Calculated properties

compound, case, theory, remark, initial-state O 1s binding energy relative to the average for oxygen in the defect-free film [eV], initial-state O 1s core-level binding energy shift relative to the same atom in the defect-free structure [eV]
amorphous InGaZnO₄ quenched at 270 K/ps, "O atom (bonded to 1 In and 3 Zn; 3.06 Å from the defect) at interstitial H (charge -1; as H on metal; nearest metals In at 1.9 Å, In at 1.9 Å, Zn at 2.9 Å, Ga at 3.1 Å and Zn at 3.7 Å)", r2SCAN, "not checked against measurements; a learned potential made the glass; usually not the lowest form at this charge; without the cell's charged background, about 0.2 eV higher per unit of positive charge; with the core hole its sign may differ", 0.25, -0.15